First-principles data

Calculations on the Ag-Au-Zn compound Ag3AuZn2 (C2/m) with r2SCAN yield a states at the Fermi level per eV per atom of its element (Ag 4d) of 0.039, a states at the Fermi level per eV per atom of its element (Au 5d) of 0.060 and a states at the Fermi level per eV per atom of its element (Zn 3d) of 0.005.